Compound; Symmetry; Case; Method; Remark; Result
bare SnO₂(110) in the rutile structure; -; ordered monolayer of the carboxylic acid C13H10O2 (R-COOH → RCOO* + H*, R = biphenyl-4-yl, H* on a surface anion), 3.11 molecules per nm², 2 per cell; BEEF-vdW on rev-vdW-DF2 geometries; "not checked against measurements; sensitive to the slab's thickness"; ΔE_rxn per molecule (vs uncoated surface + gas, negative if favourable) -2.41 eV
adsorbate-free Ta(110) surface; -; ordered monolayer of the carboxylic acid C12H24O3 (R-COOH → RCOO* + ½ H2, R = 11-hydroxyundecyl), 3.72 molecules per nm², 2 per cell; rev-vdW-DF2; "not checked against measurements; a carboxylate has bent over, and binds through its carbon too"; "ΔE_rxn per molecule (vs uncoated surface + gas, negative if favourable) -4.43 eV; ΔE_rxn per unit area (vs uncoated surface + gas, negative if exothermic) -16.5 eV/nm²"
an extra La atom in amorphous Na2Si2O5; -; charge +1, Fermi level at mid-gap, mean over cells' lowest sites; DD-PBE0 on r²SCAN geometries; "not checked against measurements; a learned potential made the glass"; incorporation energy relative to an isolated La atom -6.86 eV
InP; -; Au_In center, in its lowest form at each charge; HSE06 hybrid DFT; -; "change in defect formation energy at -1.5% volumetric strain under hydrostatic deformation, charge state -1, Fermi level at the VBM -54 meV; change in defect formation energy at +1.5% volumetric strain under hydrostatic deformation, charge state -1, Fermi level at the VBM 51 meV; formation energy shift for q = -1 at E_F = E_V under -2% in-plane biaxial strain on (001), energetically preferred orientation -221 meV; formation energy shift for q = -1 at E_F = E_V under +2% in-plane biaxial strain on (001), energetically preferred orientation -198 meV; ΔE_form (-1% strain, uniaxial stress ∥ [110], q = -1, E_F at VBM, most stable orientation) -108 meV; ΔE_form (+1% strain, uniaxial stress ∥ [110], q = -1, E_F at VBM, most stable orientation) -50 meV"
clean β-Si₃N₄(0001) surface; -; "C atom (in C12H9Co2O6; bonded to C and 2 Co, and to Si of the surface) of reacted dicobalt hexacarbonyl tert-butylacetylene (split into C12H9Co2O6 (on N and Si) and H (on N)), coverage 0.67 per nm²"; r²SCAN on r²SCAN+rVV10 geometries; "the surface is metastable, as it has a lower form; other products may be lower"; "initial-state Bader charge of C (no core hole) -1.07 e; atoms-in-molecules (AIM) charge on C with the core vacancy present and its charge counted -1.58 e; extra electrons in the adsorbate's Bader volumes with the core hole relative to the ground state (overestimate of charge transfer) 0.29"
decomposition of surface-bound cyclo[CH(SiI₂)CHCHCHCH] to surface cyclopentadienyl and surface SiI₂ on Mo₅Si₃(110) terminated by Si; -; -; RPBE//rev-vdW-DF2; not checked against measurements; ΔE of reaction with adsorbates at infinite separation 0.16 eV
second TS in the In-N bond-breaking reaction of the InN model cluster InCl₂(H₂O)-NHIn(OH)₂(H₂O) with HF₂⁻(aq); -; "3 further explicit waters, etchant at 1 mol/L, a path on which the metal first binds the new group; at this point: In-N breaks and H transfer"; ωB97M-V/SMD//B3LYP-D4; -; "Wiberg bond index of the In–N bond to the leaving group 0.12; net atomic charge of the indium centre from intrinsic atomic orbitals 1.32 e; charge of the departing N atom in the intrinsic atomic orbital basis -1.03 e"
monoclinic HfO₂; P2₁/c; S_O–Mg_Hf complex, charge 0, on the O site with 3 Hf at 2.04 to 2.14 Å, atom: O with 1 S at 1.70 Å, 1 Mg at 2.10 Å and 2 Hf at 2.20 to 2.45 Å, 1.7 Å from the defect; PBEsol ΔSCF on r²SCAN geometries; such values missed their lab check; "O 1s core-level shift relative to the same site in the perfect crystal 1.56 eV; O 1s BE shift referenced to the mean over O sites in the pristine host 1.32 eV"
gas-phase reaction Ga(SiCl3)Cl2 → GaCl2 + SiCl3; -; -; a collision-limit estimate on PBE0-D3(BJ); not checked against measurements; upper-limit estimate of log10(k_∞ / s⁻¹) at T = 400 °C -1.5
hexagonal VN; P-6m2; Gaᵢ center; r2SCAN meta-GGA; -; "partial charge on gallium from Bader analysis 0.57 e; local magnetic moment on Ga 0 μB; trace of the relaxation volume tensor 18.0 Å³; minimum Ga-N distance 1.79 angstrom; minimum Ga-V distance 2.23 angstrom"
adsorbate-free Au(111) surface; -; ordered monolayer of the alcohol C8H18O (R-OH → RO* + ½ H2, R = octyl), 5.49 molecules per nm², 2 per cell; r²SCAN+rVV10 on rev-vdW-DF2 geometries; "not checked against measurements; without the herringbone reconstruction"; "ΔE_rxn per molecule (vs uncoated surface + gas, negative if favourable) 0.19 eV; φ (uncoated substrate) 5.28 eV"
SiH₃CH₃ on CH₃CH(CH₃)O-covered C54 TiSi₂(111) (Si-terminated, initially 4.4 CH₃CH(CH₃)O/nm²); -; 1.36 nm² cell; rev-vdW-DF2; "this method missed its lab check on clean surfaces; the surface itself rearranges; the layer rearranges into a lower form than its reference; an adsorbed state may be short-lived; the search may have missed a lower arrangement of the layer; it binds differently on the clean surface"; ΔE_ads relative to the clean surface (positive = weaker adsorption) 0.23 eV
intermediate (INT) along the aqueous-phase pathway for In–N bond breaking by F⁻ in the InCl₂(H₂O)-NHIn(OH)₂(H₂O) cluster model of InN; -; "3 further explicit waters, etchant at 1 mol/L, a path on which the metal first binds the new group; at this point: with the bond whole and a new group other than water on the metal"; B3LYP-D4/C-PCM; -; "r(In–N_leaving) 2.211 angstrom; interatomic distance between In and F in the new bond 2.131 angstrom; ∠(new bond, bond to LG) 89 deg"
bare monoclinic ZrO2(-111); -; "F atom (bonded to C, and to Zr of the surface; F-C 1.49 Å, F-surface Zr 2.51 Å) of intact adsorbed hexafluorobutadiene, coverage 0.75 per nm²"; PBEsol ΔSCF on r²SCAN+rVV10 geometries; "its lab check passed, but had no case like this; at best metastable, as a reacted form is lower"; F 1s binding energy (referenced to the vacuum level of the adsorbate-free surface, calibrated to one measured line) 690.69 eV
diamond(100)-(2×1), with one H on each dimer atom, after replacing 15.8 H per nm² by F; -; removal of one surface atom as CF2(g), 1.01 nm² cell; rev-vdW-DF2//r²SCAN+rVV10; "not checked against measurements; an upper bound; its electronic state is in doubt"; energy required for removal at the least strongly held site found, any ligands being taken from the surface 8.19 eV
c-BN; -; Ni_B center, net spin 2 μB at charge +1 and 3 μB at charge 0; HSE06 hybrid DFT; -; "mass-weighted lattice relaxation ΔQ between the +1 and 0 charge states 0.51 amu^½ Å; largest shift in atomic position between the relaxed +1 and 0 charge states 0.05 angstrom"
hydroxylated α-cristobalite SiO₂(101) (single silanols, 4.9 OH/nm²); -; "band of the Si-O stretch of OH bonded to Si (mixed with the bend of OH bonded to Si; motion of the slab's own bonds; 9 modes per cell) at the reacting site before the step O-H* + Si(nPr)(OMe)3 → O-Si(nPr)(OMe)2* + MeOH, 1.6 nm² cell"; r²SCAN+rVV10; not checked against measurements; infrared band strength per cell for out-of-plane polarisation 730 km/mol
cubic BAs; F-43m; La on B's site next to a vacancy of B, in the lowest form on its migration path; DFT (PBEsol); not checked against measurements; "P_min (q = -3, E_F at VBM), lowest principal value of the elastic dipole tensor P_ij (P > 0 for expansion) 6.5 eV; middle of the three eigenvalues of the elastic dipole P, charge state q = -3, Fermi level pinned at the VBM, P > 0 for expansion 30.0 eV; largest principal value of the elastic dipole tensor in charge state -3 with the Fermi level at the VBM (positive for lattice expansion) 30.3 eV"
AlN(0001) bearing 0.75 F per topmost Al; -; etch step *AlF + HF(g) → *AlF-F + H (on 1 N) (HF splitting its H-F bond), at a site with one Al that starts bonded to F at 1.67, N at 1.91, N at 1.93 and N at 1.93 Å, 1.00 nm² cell; r²SCAN+rVV10; "the polar slab has an unscreened field; the saddle covers only a later part of the step"; outward dipole moment of the cell at the TS relative to the unreacted surface 0.23 e Å
HCN(a) → CH(a) + N(a) on the Ir(111) surface with a preadsorbed nitrogen density of 3.9 atoms/nm²; -; 1.03 nm² cell; harmonic transition-state theory on optB88-vdW//rev-vdW-DF2; "the same calculation in rev-vdW-DF2 missed its lab check on clean surfaces' barriers; the barrier may be too high, as the path starts above the reactants' lowest state; the layer rearranges into a higher form than its reference, and a lower one may exist; any barrier to entering the layer is left out"; log10 of the unblocked reaction probability per gas-surface encounter at 300 °C (no blocking by the layer) -8.0
Si; -; S_Si–S_Si complex, net spin 1 μB at charge +1 and 0 μB at charge 0; HISS; "depends on the cell's size; such barriers missed their lab check, and real ones can be far lower"; electron capture barrier from Marcus theory (initial charge state +1) 0.15 eV
H-passivated Ge(111) surface with one H bonded to each top-layer Ge; -; band of the antisymmetric deformation of CH3 bonded to Si (6 modes per cell) at the reacting site after the step Ge-H* + SiMe3(NMe2) → Ge-SiMe3* + HNMe2, 1.2 nm² cell; r²SCAN+rVV10; the product may have lower forms; "intensity-weighted mean harmonic frequency 1449 cm^-1; ω_harm (D in place of H) 1045 cm^-1"
clean ZrN(100); -; ordered monolayer of the phosphonic acid C6H7O3P (R-PO(OH)2 → RPO3H* + ½ H2, R = phenyl); optB88-vdW on rev-vdW-DF2 geometries; this kind of calculation missed its lab check; surface density that minimises the energy per adsorbed molecule (3.18, 3.82 and 4.77 compared) 3.82 molecules/nm²
a-GaZnO (Ga:Zn = 1:5); -; "Zn atom (bonded to 4 O; 3.23 Å from the defect) at interstitial H (charge -1; as H on metal; nearest metals Zn at 1.7 Å, Zn at 1.7 Å, Ga at 2.9 Å, Zn at 3.2 Å and Zn at 3.2 Å)"; HSE06 on r²SCAN geometries; "such values missed their lab check; a learned potential made the glass; usually not the lowest form at this charge"; electric quadrupole interaction constant C_Q(⁶⁷Zn) -17.8 MHz
aqueous conversion of [Cr(C6H4O2)(OH)(H2O)3] (octahedral, quartet, ligand bound by 2 phenolic O) to [Cr(C6H5O2)(OH)2(H2O)3] (octahedral, quartet, ligand bound by 1 phenolic O, protonated at phenolic O); -; "balanced by liquid water; ligand, in any protonation state: catecholate"; PBE0-D3(BJ)/SMD//B3LYP-D4 with no outer waters; not checked against measurements; ΔG°(25 °C) 26.5 kJ/mol
gas-phase protolysis SiH3N(CH3)2 + HN(CH3)2 → SiH2(N(CH3)2)2 + H2; -; -; ωB97M-V//ωB97X-D3(BJ); this method missed its lab check on activation energies; H(TS) − H(separated reactants) at 298 K on the singlet (S = 0) surface 118.2 kJ/mol
a shorted capacitor of polar (Pca21) Hf0.5Zr0.5O2 (001) between Mo(110) electrodes; -; 8 cation planes thick, ordered alloy, bcc Mo strained to fit the film, abrupt single-domain model, polarization counted from cubic fluorite, polarized from bottom to top, with one added O atom in the bottom electrode, one per 79 Å², neutral cell, planes counted from the interface that the polarization points away from; r²SCAN+rVV10; not checked against measurements; "g(E_F) for cation layer 7 0.0080 per eV per cation; g(E_F) for cation layer 8 0.15 per eV per cation"
CH₂CHCHC(ads) on the mixed Ni–Si termination of NiSi(010) (unit cell edges b < a < c); -; -; rev-vdW-DF2; this method missed its lab check; ΔE_f [CH₄(g)/H₂(g) reference] 3.45 eV
aqueous conversion of [LaBr(H2O)7]²⁺ (square antiprismatic, singlet) to [LaBr(H2O)9]²⁺ (bicapped square antiprismatic, singlet); -; balanced by liquid water; PBE0-D3(BJ)/SMD//B3LYP-D4 with no outer waters; not checked against measurements; ΔG°(25 °C) 22.1 kJ/mol
nonpolar o-phase (Pbcn) Hf₀.₅Zr₀.₅O₂ (100) film with 6 layers of metal ions and vacuum on both sides; -; indexed on a 4.9 × 5.7 × 5.2 Å cell, Hf and Zr in alternate planes, with 1 × (O replaced by NH) on each face per 30 Å² cell; HSE06 on r²SCAN+rVV10 geometries; "not checked against measurements; it may have no barrier to the lower form; sensitive to the arrangement of H; only metastable; the k-mesh can miss a band edge"; "ionisation potential averaged over the two faces 6.78 eV; EA (average of both surfaces) 1.89 eV; theoretical bandgap energy (counting any surface states) 4.88 eV"
wurtzite GaN; P63mc; interstitial Ta, charge +3; HSE06 hybrid DFT; rough, as a distortion around the defect is nearly unstable; "on-site force constant of Ta along the softest direction 17.1 eV/Å²; intermediate principal value of the onsite force-constant tensor Φ_ii of the tantalum atom 32.2 eV/Å²; on-site force constant of Ta along the stiffest direction 44.4 eV/Å²"
amorphous In2O3; -; O vacancy holding one H (charge +1); r2SCAN meta-GGA; "not checked against measurements; a learned potential made the glass; without the cell's charged background, about 0.2 eV higher per unit of positive charge; with the core hole its sign may differ; some sites include a lasting rearrangement of the glass"; "initial-state O 1s binding energy shift (averaged over O atoms within 4 Å of the defect, relative to the same atoms in the defect-free structure, mean of 21 sites) 0.09 eV; initial-state O 1s binding energy shift (averaged over O atoms within 4 Å of the defect, relative to the same atoms in the defect-free structure, minimum of 21 sites) -0.09 eV; initial-state O 1s core-level shift (CLS) in binding energy, averaged over O within a 4 Å radius of the defect versus the same atoms in the pristine host, highest among 21 defect sites 0.19 eV"